DFT results

- TaWB2 (C2): r²SCAN+SOC average volume per atom 10.7 Å³ per atom